Si: the Si(001) surface with 1 As, 2 B and 1 H added, structure 76010d | PBEsol | E$_{rel}$ (start = 0) -0.14 eV
HfO2: monoclinic HfO2 with 1 C and 1 F added, and 3 O removed, in charge state −1, structure 6a8d27 | PBEsol | E$_{rel}$ (start = 0) -0.59 eV